Task: estimate the LC-ωPBE-D3(BJ)/SMD//B3LYP-D4 result for the aqueous cleavage of the Si-O bond of SiF2-O in the ring SiF2O(SiH2O)3 (a cluster model of SiO2) by water (helped by H3PO4) (extra explicit waters: 3, etchant: 1 M, mechanism: associative) (remark: this method missed its lab check; the change with temperature is unreliable).
Answer: log10 of the Eyring rate constant per bond (s⁻¹) at 80 °C and 1 M etchant 3.9 and log10 of the Eyring rate constant per bond (s⁻¹) at 160 °C and 1 M etchant 3.3